We ran HSE06 with spin-orbit coupling on CsSn2Br5 (I4/mcm) and found that its excess of the least direct gap over the band gap by HSE06 with spin-orbit coupling is 0.17 eV and its narrowing of HSE06's band gap by spin-orbit coupling is 0.07 eV.
We ran HSE06 with spin-orbit coupling on BBiO3 (No. 14) and found that its excess of the least direct gap over the band gap by HSE06 with spin-orbit coupling is 0.09 eV and its narrowing of HSE06's band gap by spin-orbit coupling is 0.48 eV.